Simulation summary

TiFePd4 (space group Cmmm, No. 65); r²SCAN; real part ε1 of the complex permittivity for 633 nm light -2.0; Im(ε) at 633 nm 29
Ca3Au (space group Pnma); r²SCAN; real part ε1 of the complex permittivity for 633 nm light -8.8; Im(ε) at 633 nm 7.1
Ni6Ge2As (space group P-62m, No. 189); r²SCAN; real part ε1 of the complex permittivity for 633 nm light -5.6; Im(ε) at 633 nm 23
ordered Hf0.25Zr0.75As (space group P3m1, No. 156); r²SCAN; real part ε1 of the complex permittivity for 633 nm light -2.9; Im(ε) at 633 nm 17
Sc6As3P2Te (space group C2/m, No. 12); r²SCAN; real part ε1 of the complex permittivity for 633 nm light 10; Im(ε) at 633 nm 11
orthorhombic La3Ni2O7 (space group Cmcm, No. 63); r2SCAN+U; real part ε1 of the complex permittivity for 633 nm light 3.5; Im(ε) at 633 nm 1.6
Er6Zn23 (space group Fm-3m, No. 225); r²SCAN; real part ε1 of the complex permittivity for 633 nm light -4.9; Im(ε) at 633 nm 25
ordered TiGe0.5Si1.5 (space group Pmmn, No. 59); r²SCAN; real part ε1 of the complex permittivity for 633 nm light 11; Im(ε) at 633 nm 25
SnIrSe3 (space group P21/m, No. 11); r2SCAN+rVV10; real part ε1 of the complex permittivity for 633 nm light 9.6; Im(ε) at 633 nm 15
BaPt2SnBi (space group P21/m); r2SCAN+rVV10; real part ε1 of the complex permittivity for 633 nm light -4.3; Im(ε) at 633 nm 15
Mg2AlB6 (space group Pbam, No. 55); r²SCAN; real part ε1 of the complex permittivity for 633 nm light -0.02; Im(ε) at 633 nm 8.8
Y3PdGa3Ge2 (space group P-62m, No. 189); r²SCAN; real part ε1 of the complex permittivity for 633 nm light 5.2; Im(ε) at 633 nm 23
orthorhombic TiNiSi (space group Pnma, No. 62); r²SCAN; real part ε1 of the complex permittivity for 633 nm light 2.3; Im(ε) at 633 nm 24
NiRuAl2 (space group P4/mmm, No. 123); r²SCAN; real part ε1 of the complex permittivity for 633 nm light -3.2; Im(ε) at 633 nm 13
Ti3Pd12Zn (space group P4/mmm, No. 123); r²SCAN; real part ε1 of the complex permittivity for 633 nm light -5.5; Im(ε) at 633 nm 46
NbPt6Ag (space group P4/mmm, No. 123); r²SCAN; real part ε1 of the complex permittivity for 633 nm light 3.2; Im(ε) at 633 nm 50
BaAgS5 (space group C2/c, No. 15); r2SCAN+rVV10; real part ε1 of the complex permittivity for 633 nm light 4.9; Im(ε) at 633 nm 1.4
ZrNiZn4 (space group Pmma, No. 51); r²SCAN; real part ε1 of the complex permittivity for 633 nm light -0.49; Im(ε) at 633 nm 19
Ni2RhSb6 (space group P-31m, No. 162); r²SCAN; real part ε1 of the complex permittivity for 633 nm light 8.9; Im(ε) at 633 nm 47
Nb4SiSb2 (space group I4/mcm, No. 140); r²SCAN; real part ε1 of the complex permittivity for 633 nm light 6.0; Im(ε) at 633 nm 23
Cu2Au3Ga (space group Cmmm, No. 65); r²SCAN; real part ε1 of the complex permittivity for 633 nm light -12; Im(ε) at 633 nm 5.7
CaTi4Ir5 (space group P4/mmm, No. 123); r²SCAN; real part ε1 of the complex permittivity for 633 nm light 13; Im(ε) at 633 nm 27
Y2Ti2Si2C (space group I4/mmm, No. 139); r²SCAN; real part ε1 of the complex permittivity for 633 nm light 6.6; Im(ε) at 633 nm 20
ScPt2Zn4 (space group P42/mnm, No. 136); r²SCAN; real part ε1 of the complex permittivity for 633 nm light -6.7; Im(ε) at 633 nm 17
Mg9In2Sn (space group P4/mmm); r²SCAN; real part ε1 of the complex permittivity for 633 nm light -27; Im(ε) at 633 nm 25
Sc2NiIr (space group Fm-3m); r²SCAN; real part ε1 of the complex permittivity for 633 nm light -3.6; Im(ε) at 633 nm 8.6
CaMgCu (space group P-62m, No. 189); r²SCAN; real part ε1 of the complex permittivity for 633 nm light -13; Im(ε) at 633 nm 6.6
Ti2Ga2Al (space group Cmc21); r²SCAN; real part ε1 of the complex permittivity for 633 nm light 1.5; Im(ε) at 633 nm 19
LaTaSn (space group P4/nmm, No. 129); r²SCAN; real part ε1 of the complex permittivity for 633 nm light 6.2; Im(ε) at 633 nm 21
Y3Pd5 (space group Cmcm, No. 63); r²SCAN; real part ε1 of the complex permittivity for 633 nm light -0.55; Im(ε) at 633 nm 16
Pd8As2S (space group C2/m, No. 12); r²SCAN; real part ε1 of the complex permittivity for 633 nm light -0.21; Im(ε) at 633 nm 15
SrAuSi3 (space group I4mm, No. 107); r²SCAN; real part ε1 of the complex permittivity for 633 nm light 8.3; Im(ε) at 633 nm 22